## Mn1 Pd2 (space group #63)
MACE-MPA-0 (machine-learned potential) results
remark: not the ground state
energy of formation: -0.2 eV/atom